Simulation summary

PBE run on monoclinic Li3(BF4)F2 in P21/m, monoclinic finished: formation energy = -2.91 eV per atom
r2SCAN run on orthorhombic YOsIr in Imma, orthorhombic finished: formation energy = -0.59 eV per atom
r2SCAN+U run on Ca2TaVO6 in P21/m finished: formation energy = -3.23 eV per atom
r2SCAN run on tetragonal SrPdSi3 in I4mm, tetragonal finished: formation energy = -0.53 eV per atom
r2SCAN+U run on tetragonal Sr4Fe4O11 in I4/mmm, tetragonal finished: formation energy = -2.32 eV per atom
r2SCAN+rVV10 run on monoclinic KTl2AsCl6 in C2/m, monoclinic finished: formation energy = -1.28 eV per atom
r2SCAN run on tetragonal LaFe4P2 in P42/mnm, tetragonal finished: formation energy = -0.56 eV per atom
r2SCAN run on orthorhombic Cs2NaGdP2 in Ibam, orthorhombic finished: formation energy = -0.86 eV per atom
r2SCAN run on monoclinic CsMn2FeSe4 in P2, monoclinic finished: formation energy = -0.97 eV per atom
PBE0 run on hexagonal BaSr2F6 in P-62m, hexagonal finished: formation energy = -4.01 eV per atom
r2SCAN run on CaFe4Sb12 skutterudite finished: formation energy = -0.08 eV per atom
r2SCAN+rVV10 run on trigonal Rb3As2Cl9 in P-3m1, trigonal finished: formation energy = -1.55 eV per atom
r2SCAN run on monoclinic AgMn2O4 in C2/c, monoclinic finished: formation energy = -1.60 eV per atom
r2SCAN+rVV10 run on monoclinic Ta2NiTe3 in C2/m, monoclinic finished: formation energy = -0.38 eV per atom
r2SCAN+U run on monoclinic K2Mn5O10 in C2/m, monoclinic finished: formation energy = -1.98 eV per atom
PBE run on monoclinic LaBi(BO3)2 in P21, monoclinic finished: formation energy = -2.45 eV per atom
r2SCAN run on orthorhombic Ag2RaGeTe4 in I222, orthorhombic finished: formation energy = -0.60 eV per atom
r2SCAN+U run on rhombohedral Mg2Ni3O8 in R-3m, rhombohedral, spin-restricted finished: formation energy = -1.47 eV per atom
r2SCAN run on LiTaO3 in Im-3 finished: formation energy = -2.90 eV per atom [experimental value: LiTaO3 (hexagonal, R3c): formation enthalpy -1419.2 kJ/mol (298 K)]
r2SCAN+rVV10 run on Na3TaS4 in P-421c finished: formation energy = -1.32 eV per atom
r2SCAN run on tetragonal GdYbAl6 in I4mm, tetragonal finished: formation energy = -0.30 eV per atom
r2SCAN run on monoclinic Na2GeRuO6 in C2/c, monoclinic finished: formation energy = -1.51 eV per atom
r2SCAN+rVV10 run on orthorhombic CsCuCd2Te3 in P2221, orthorhombic finished: formation energy = -0.59 eV per atom
HSE06 run on tetragonal AgF2 in P41212, tetragonal finished: formation energy = -1.15 eV per atom [experimental value: AgF2 (Pbca): formation enthalpy -364.9 kJ/mol (298 K)]